[r²SCAN] Co₃SnGe₂ (P-62m, hexagonal): formation energy per atom = 0.01 eV/atom
[r²SCAN] Mg₂PbN (P6₃/mmc, hexagonal): formation energy per atom = -0.56 eV/atom
[r2SCAN+rVV10] CdSn2O5 (C2/c): formation energy per atom = -1.72 eV/atom
[HSE06] Ra₂AuP (Fm-3m, cubic): formation energy per atom = -0.80 eV/atom
[r²SCAN] YB₁₂ (Fm-3m, cubic): formation energy per atom = -0.27 eV/atom
[r²SCAN] Mn₂SnS₄ (Cmmm, orthorhombic): formation energy per atom = -0.83 eV/atom
[r2SCAN+U] Cr₂O₃ (C2/m, monoclinic): formation energy per atom = -2.27 eV/atom; vs experiment: Cr2O3 (corundum, R-3c): formation enthalpy -1134.7 kJ/mol, or -2.3521 eV/atom (298 K)
[r2SCANh] K2AuAl3Te6 (C2/c): formation energy per atom = -0.81 eV/atom
[r2SCAN+rVV10] ordered Zn₆Ga₀.₅Al₁.₅Sb₄Te₅ (P1, triclinic): formation energy per atom = -0.34 eV/atom
[r2SCAN+U] Li₂NiSnO₄ (P2/m, monoclinic): formation energy per atom = -1.89 eV/atom
[r²SCAN] AlGe₂Si₂As (P3m1, trigonal): formation energy per atom = -0.17 eV/atom
[r2SCAN+rVV10] Ni₂IrPt₂ (C2/m, monoclinic): formation energy per atom = -0.01 eV/atom
[r²SCAN] Re2MnCuSi5 (Imm2): formation energy per atom = -0.28 eV/atom
[r²SCAN] KSr3Ti2Ta2O12 (R-3m): formation energy per atom = -3.28 eV/atom
[r2SCAN+rVV10] Bi₂Hg₃O₆ (R-3c, rhombohedral): formation energy per atom = -0.74 eV/atom
[r²SCAN] V₁₂Al₃C₈ (P6₃/mcm, hexagonal): formation energy per atom = -0.64 eV/atom
[r²SCAN] Sc₄ON₃ (Pm-3m, cubic): formation energy per atom = -2.50 eV/atom
[r²SCAN] Ca₄PtGa₁₂ (Im-3m, cubic): formation energy per atom = -0.47 eV/atom
[r2SCAN+rVV10] Al₂PSe (P-3m1, trigonal): formation energy per atom = -0.74 eV/atom
[r²SCAN] Na₂AgAl₄Si₂ (I4/mmm, tetragonal): formation energy per atom = -0.10 eV/atom
[r²SCAN] LaCuGe3 (I4mm): formation energy per atom = -0.44 eV/atom
[r²SCAN] LiTl₂GaF₆ (Fm-3m, cubic): formation energy per atom = -2.61 eV/atom
[r²SCAN] La₂NiOs₃ (R-3m, rhombohedral): formation energy per atom = -0.16 eV/atom
[r²SCAN] Zr₂NbBeB₅ (P3m1, trigonal): formation energy per atom = -0.90 eV/atom